First-principles data

Q: What does SevenNet-0+D3(BJ) (machine-learned potential) give for monoclinic SrHfTaNbO8 (space group Cm, no. 8)?
A: The average volume per atom is 14.1 Å³ per atom.